According to LAK on r2SCAN geometries, an O atom (bonded to 1 In and 3 Zn; 3.06 Å from the defect) at interstitial H (charge -1; as H on metal; nearest metals Zn at 1.6 Å, In at 1.9 Å, Zn at 2.9 Å, In at 3.1 Å and Ga at 3.2 Å) in amorphous InGaZnO₄ generated with a cooling rate of 270 K/ps (remark: such values missed their lab check; a learned potential made the glass; usually not the lowest form at this charge; the sign means little, as η is near 1) has a quadrupole coupling C_Q of ¹⁷O of -1.56 MHz.